CaSmFeO4 [Aem2], (010) surface; r2SCAN+U; γ_surf: 1.10 J m⁻²
NdCrOS2 [#12], (2 0 1)-oriented surface; r2SCAN (remark: may be polar); γ_surf: 0.96 J m⁻²
Gd2Fe3Ni7 [#65], (1 1 2)-oriented surface; r2SCAN; γ_surf: 2.07 J m⁻²
Si6O9N2 [#167], (11-20)-oriented surface; r2SCAN+rVV10; γ_surf: 1.80 J m⁻²
AgIn2AsTe2 [I-4m2], (001) surface; r2SCAN+rVV10; γ_surf: 0.32 J m⁻²
Gd5Y3O12 [#24], (0 1 1)-oriented surface; r2SCAN; γ_surf: 1.27 J m⁻²
ScMnPt2 [#123], (1 0 0)-oriented surface; r2SCAN; γ_surf: 1.71 J m⁻²
Cs3Bi2NbV2O12 [#9], (0 1 0)-oriented surface; r2SCAN; γ_surf: 0.31 J m⁻²
NbMoZn4Ga2 [#123], (1 1 2)-oriented surface; r2SCAN; γ_surf: 1.35 J m⁻²
LiGeTe2 [#2], (0 1 2)-oriented surface; r2SCAN (remark: perhaps lowered by a distortion); γ_surf: 0.33 J m⁻²
Sc3HfTc2Al2 [#224], (2 2 1)-oriented surface; r2SCAN; γ_surf: 1.98 J m⁻²
K4ZnO3 [#9], (0 1 0)-oriented surface; r2SCAN; γ_surf: 0.49 J m⁻²
DyScSe3 [#62], (1 2 1)-oriented surface; r2SCAN; γ_surf: 0.61 J m⁻²
TaW2B [#63], (0 1 1)-oriented surface; r2SCAN; γ_surf: 3.48 J m⁻²
NaCa2PbSe3Br [#47], (0 2 1)-oriented surface; r2SCAN; γ_surf: 0.39 J m⁻²
half-Heusler MnIrSb [#216], (1 1 0)-oriented surface; r2SCAN; γ_surf: 1.30 J m⁻²